Simulation summary

| Formula | Space group | System | Theory | Result |
|---|---|---|---|---|
| cubic BN | - | C–Mg complex (C(N)–Mg(B)), charge 0, C3v symmetry, atom: the defect's C, with 3 B and 1 Mg as neighbours | PBEsol at r2SCAN's lattice | Einstein wavenumber ν̃_E in the stiffest direction with the remaining atoms held fixed 930 cm^-1 |
| 4H-SiC | P63mc | Al on Si's site, 4H polytype, charge -1, C3v symmetry, atom: the defect's Al, with 4 C as neighbours | r²SCAN | Einstein wavenumber ν̃_E in the stiffest direction with the remaining atoms held fixed 453 cm^-1; middle principal Einstein frequency of the atom with the rest of the lattice held fixed 453 cm^-1; lowest principal Einstein frequency of the atom with the rest of the lattice held fixed 448 cm^-1 |